First-principles data

tetragonal AgAuCu2Sn2 (I4mm, tetragonal), 1 + 1 superlattice; MACE-MPA-0 (machine-learned potential); shear modulus (Hill average) 17.43 GPa; Young's modulus (Hill average) 48.36 GPa; highest zone-centre vibration of the computed cell 159.2 cm⁻¹; Poisson's ratio (Hill average) 0.387; longitudinal speed of sound in a polycrystal 3.106 km/s; transverse speed of sound in a polycrystal 1.332 km/s
monoclinic Hf2Zr2CN3 (C2/m, monoclinic), 2 + 2 superlattice; vdW-DF-cx; theoretical band gap 0.0 eV